DFT results

## In5AlP4As2 (space group Cm)
r2SCAN meta-GGA results
E_form: -0.43 eV atom⁻¹

## Sc5N4P (space group C2/m)
SCAN results
remark: doubtful: it includes the strain energy of another functional's geometry
E_form: -1.96 eV atom⁻¹

## WTa3N2 (space group Imm2)
GGA-PBE results
E_form: -0.68 eV atom⁻¹

## Sr2RuSnO6 (space group P4/mmm)
MACE-MPA-0 (machine-learned potential) results
E_form: -2.09 eV atom⁻¹

## Ba2FeSnO6 (space group Pmmm)
r2SCAN meta-GGA results
remark: doubtful: it includes the strain energy of another functional's geometry
E_form: -2.32 eV atom⁻¹

## WSe3 (space group P4/ncc)
r2SCAN meta-GGA results
E_form: -0.16 eV atom⁻¹

## CoNbS4 (space group P-6m2)
PBE+D3(BJ) results
E_form: -0.74 eV atom⁻¹

## ordered Ta0.625Nb0.375C (space group R-3m)
MACE-MPA-0 (machine-learned potential) results
E_form: -0.61 eV atom⁻¹

## Pr3Ni2Au6Ge3 (space group Pnnm)
GGA-PBE results
E_form: -0.54 eV atom⁻¹

## ScAg4 (space group I4/m)
DFT-LDA results
E_form: -0.26 eV atom⁻¹

## AgAlSeS (space group I2_12_12_1)
PBEsol+D3 results
remark: doubtful: it includes the strain energy of another functional's geometry
E_form: -0.68 eV atom⁻¹

## Ni2Ge (space group P6_3/mmc)
GGA-PBEsol results
E_form: -0.30 eV atom⁻¹
expt.: Ni2Ge (Pnma): formation enthalpy = -110.1 kJ/mol